Simulation summary

HSE06 ΔSCF on r²SCAN geometries predicts that a complex of a gallium interstitial and a calcium-on-gallium substitution (Ga(i)–Ca(Ga)) in GaN (charge +2, atom: N with 3 Ga at 1.87 to 1.96 Å and 1 Ca at 2.09 Å, 2.1 Å from the defect) (remark: such values missed their lab check) has a N 1s core-level shift (CLS) referenced to the ideal bulk crystal of -0.21 eV.
HSE06-D3(BJ)//r²SCAN+rVV10 predicts that the ligand transfer F* + Ga(NMe2)3 → NMe2* + GaF(NMe2)2, which hands NMe2 to a top Si atom (originally bonded to 3 O and 1 F) on amorphous SiO2 surface with an F coverage of 4.1 nm⁻² (surface area of 1.45 nm² per cell) (remark: not checked against measurements; one patch of a glass that a learned potential made; the surface is metastable, as it has a lower form) has an E_ads before reaction (negative = bound) of -1.19 eV.
r²SCAN ΔSCF on r²SCAN+rVV10 geometries gives a surface Si atom (bonded to 3 Si, and to N of the adsorbate; 0.4 Å below the adsorbate-free surface's top heavy atom) beside reacted SiH2(NEt2)2 (split into C4H12NSi (on Si) and C4H10N (on Si)) on pristine p(2×2)-reconstructed Si(100) with buckled dimers (coverage = 0.42/nm2) (remark: its lab check passed, but had no case like this; other products may be lower) a Si 2p3/2 BE (vs. E_vac of the adsorbate-free surface, one-point calibration to experiment) of 105.14 eV, a Si 2p3/2 binding energy shift relative to the substrate peak of 0.89 eV, a Si 2p3/2 BE shift from the substrate line (initial-state part only) of 0.80 eV and a Si 2p3/2 final-state shift vs. the substrate line of 0.09 eV.
r²SCAN on HSE06 geometries gives Ga on Si's site next to a vacancy of C in 4H-SiC (P63mc) (4H polytype, charge 0, spin 1/2, on the hexagonal site of Si and the quasi-cubic site of C, about Cs symmetry, nucleus: C with 4 Si at 1.88 to 1.91 Å, 1.89 Å from the atom with the most spin) a local spin population from Voronoi analysis of 0.025 electrons.
r²SCAN+rVV10 predicts that a single Zr adatom on bare wurtzite ZnO(10-10) (remark: a lower site may have been missed) has a distance to the closest O atom at the transition state for the easiest surface hop of 1.87 Å, a transition-state height above the clean surface's topmost atom, for the lowest-barrier hop of 1.79 Å, a QTAIM (Bader) charge at the saddle point of the lowest-barrier hop of 1.09 e and a Hirshfeld spin moment (absolute value) of the diffusing adatom at the top of the lowest hopping barrier of 1.66 μ_B.
r²SCAN+rVV10 predicts that the etch step (*Ge)GeCl3 + Br(g) → *Ge• + GeBrCl3(g) (Br• breaking the last Ge-Ge back bond; once the site has reacted with 2 Cl2) on Ge(100)-(2×1):Cl with one Cl on each dimer atom (surface area of 1.28 nm² per cell) (remark: not checked against measurements; includes the strain of a crowded layer; without the halogen atom's spin-orbit coupling) has an E_ads before reaction (negative = bound) of -0.31 eV, an overall reaction energy, separated reactants to separated products of -2.71 eV and a reaction energy with products still adsorbed, relative to the separated reactants of -3.05 eV.
harmonic transition-state theory on RPBE//rev-vdW-DF2 predicts that the reaction Ir(acac)(CO)2* → Ir(CH3C(O)CC(CH3)O)(CO)2* + H* on Ir(111) precovered with 11.2 Al per nm² (1.61 nm² cell, acac: acetylacetonate) (remark: the barrier may be far too high, as the path may not begin at the reactant's lowest pose; the surface itself rearranges; the search may have missed a lower arrangement of the layer; the barrier may be too low, as DFT didn't follow the whole path; may be too fast, as any rise to the separated fragments isn't counted) has a log10 of the reactive uptake coefficient per gas-surface collision at T = 300 °C of -4.1.
dielectric-dependent range-separated hybrid r²SCAN gives Al_ad on the S-terminated surface of free-standing monolayer WSSe (Janus 2H) (remark: a shallow level, mostly set by the cell's size; depends on the cell's size; such values missed their lab check) an E(0/+) - E_VBM of 1.97 eV, an E_CBM - E(0/+) of 0.79 eV and a charge-state transition energy E(+1/0) on the absolute vacuum scale of -4.14 eV.